HSE06 gives Ba3Se4I2(11-1) surface [C2/c] (outermost layer I, subsurface Se, from the bulk band edges) an electron affinity (EA) of 2.57 eV.
r2SCAN+rVV10 gives the (101) surface of InAsS3 [Pnma] (ending in As over S and S, from the bulk band edges) an electron affinity (EA) of 4.38 eV.